Simulation summary

PBE0 gives a Sr–N defect pair (Sr_Hf–N_O) in monoclinic HfO₂ (No. 14) a complex binding energy for N_O•••• + Sr_Hf′′ → (N_O-Sr_Hf)•• (> 0 is attractive) of 2.91 eV, a complex binding energy for N_O• + Sr_Hf′′ → (N_O-Sr_Hf)′ (> 0 is attractive) of 1.18 eV and a complex binding energy for N_O′ + Sr_Hf′′ → (N_O-Sr_Hf)′′′ (> 0 is attractive) of -0.82 eV.
HSE06 predicts that a Ti–Ga defect pair (Ti_In–Ga_In) in bixbyite In₂O₃ (No. 206) has a complex binding energy for Fermi level at the host's own trapped hole's level (> 0 is attractive) of 0.14 eV, a complex binding energy for Fermi energy at mid-gap (> 0 is attractive) of 0.00 eV, a complex binding energy for Fermi energy at the conduction band edge (> 0 is attractive) of 0.00 eV and a complex binding energy for neutral defects (> 0 is attractive) of 0.00 eV.
r²SCAN predicts that C on B's site next to N on B's site in h-BN (P63/mmc) (remark: some electrons of C_B–N_B(-2) may be the host's own; the host may rearrange around N_B(-1)) has a complex binding energy for C_B′ + N_B′ → (C_B-N_B)′′ (> 0 is attractive) of 1.67 eV.
HSE06 gives an O–C defect pair (Oᵢ–Cᵢ) in 4H-SiC (No. 186) a complex binding energy for Fermi energy at the valence band edge (> 0 is attractive) of 2.60 eV, a complex binding energy for Fermi energy at mid-gap (> 0 is attractive) of 2.82 eV, a complex binding energy for Fermi energy at the conduction band edge (> 0 is attractive) of 0.74 eV and a complex binding energy for neutral defects (> 0 is attractive) of 2.40 eV.
HSE06 gives a vacancy–Si defect pair (V_Zr–Si_Hf) in ordered Hf₀.₅Zr₀.₅O₂ (No. 7) (an ordered alloy) (remark: the host may rearrange around Si_Hf–v_Zr(-1); Si_Hf–v_Zr can rearrange into a lower defect; the host may rearrange around v_Zr(-1); v_Zr can rearrange into a lower defect) a complex binding energy for Si_Hf× + V_Zr′ → (Si_Hf-V_Zr)′ (> 0 is attractive) of 0.93 eV.
HSE06 predicts that N on O's site next to N on O's site in theta-Al2O3 (C2/m) has a complex binding energy for N_O• + N_O•• → (N_O-N_O)••• (> 0 is attractive) of 2.95 eV, a complex binding energy for N_O• + N_O• → (N_O-N_O)•• (> 0 is attractive) of 2.51 eV, a complex binding energy for N_O× + N_O× → (N_O-N_O)× (> 0 is attractive) of 2.02 eV and a complex binding energy for N_O′ + N_O′ → (N_O-N_O)′′ (> 0 is attractive) of -0.59 eV.
HSE06 predicts that a Te–Cu defect pair (Te_As–Cu_Ga) in zinc-blende GaAs (No. 216) has a complex binding energy for Fermi energy at the valence band edge (> 0 is attractive) of 0.45 eV, a complex binding energy for Fermi energy at mid-gap (> 0 is attractive) of 0.89 eV, a complex binding energy for Fermi energy at the conduction band edge (> 0 is attractive) of 0.89 eV and a complex binding energy for neutral defects (> 0 is attractive) of 1.80 eV.
HSE06 gives the In–vacancy pair (V_Si–In_Si) in diamond cubic Si (remark: the host may rearrange around v_Si(-2)) a complex binding energy for Fermi energy at the conduction band edge (> 0 is attractive) of 1.40 eV.
HSE06 predicts that a Ti–Ca defect pair (Ti_Ga–Ca_Ga) in monoclinic Ga₂O₃ has a complex binding energy for Ca_Ga× + Ti_Ga• → (Ca_Ga-Ti_Ga)• (> 0 is attractive) of 0.42 eV and a complex binding energy for Ca_Ga′ + Ti_Ga• → (Ca_Ga-Ti_Ga)× (> 0 is attractive) of 0.70 eV.
PBE0 predicts that P on Si's site next to a vacancy of O in α-quartz SiO2 (P3221) (remark: P_Si–v_O(+3) may not be converged) has a complex binding energy for P_Si• + V_O•• → (P_Si-V_O)••• (> 0 is attractive) of -2.20 eV.
r²SCAN predicts that As on N's site next to interstitial N in wurtzite GaN (P63mc) has a complex binding energy for As_N× + Nᵢ• → (As_N-Nᵢ)• (> 0 is attractive) of -0.39 eV and a complex binding energy for As_N× + Nᵢ× → (As_N-Nᵢ)× (> 0 is attractive) of -0.18 eV.
HSE06 gives P on S's site next to a vacancy of S in 2H-MoS2 (P63/mmc) a complex binding energy for Fermi energy at the valence band edge (> 0 is attractive) of 0.18 eV, a complex binding energy for Fermi energy at mid-gap (> 0 is attractive) of 0.05 eV and a complex binding energy for neutral defects (> 0 is attractive) of 0.18 eV.
HSE06 gives Si on Zr's site next to Ti on Zr's site in monoclinic ZrO2 (P21/c) a complex binding energy for Si_Zr• + Ti_Zr× → (Si_Zr-Ti_Zr)• (> 0 is attractive) of 0.35 eV, a complex binding energy for Si_Zr× + Ti_Zr× → (Si_Zr-Ti_Zr)× (> 0 is attractive) of 0.30 eV and a complex binding energy for Si_Zr× + Ti_Zr′ → (Si_Zr-Ti_Zr)′ (> 0 is attractive) of 0.38 eV.
HSE06 gives a Zr–Sc defect pair (Zr_Al–Sc_Al) in 2H-AlN a complex binding energy for Fermi energy at the valence band edge (> 0 is attractive) of 0.01 eV, a complex binding energy for Fermi energy at mid-gap (> 0 is attractive) of 0.01 eV, a complex binding energy for Fermi energy at the conduction band edge (> 0 is attractive) of 0.69 eV and a complex binding energy for neutral defects (> 0 is attractive) of 0.26 eV.
PBE0 predicts that a vacancy–Mg defect pair (V_Sc–Mg_Sc) in cubic Sc₂O₃ (No. 206) (remark: Mg_Sc–v_Sc(-4) may not be converged) has a complex binding energy for Mg_Sc′ + V_Sc′′′ → (Mg_Sc-V_Sc)′′′′ (> 0 is attractive) of -0.84 eV.
r²SCAN gives a vacancy–N defect pair (V_O–N_O) in InGaZnO₄ (No. 10) (an ordered alloy) (remark: the host may rearrange around N_O–v_O(+7); N_O–v_O(+7) may not be converged; N_O(+5) may not be converged) a complex binding energy for N_O••••• + V_O•• → (N_O-V_O)••••••• (> 0 is attractive) of -1.72 eV.
PBE0 gives an O–C defect pair (Oᵢ–C_Si) in β-Si₃N₄ (remark: C_Si–O_i(+2) can rearrange into a lower defect; C_Si–O_i can rearrange into a lower defect; the host may rearrange around C_Si–O_i(+2)) a complex binding energy for C_Si• + Oᵢ• → (C_Si-Oᵢ)•• (> 0 is attractive) of 1.18 eV.
r²SCAN gives a vacancy–O defect pair (V_As–O_As) in B3 AlAs (remark: the host may rearrange around O_As–v_As(0); O_As–v_As can rearrange into a lower defect) a complex binding energy for O_As• + V_As′ → (O_As-V_As)× (> 0 is attractive) of 1.34 eV.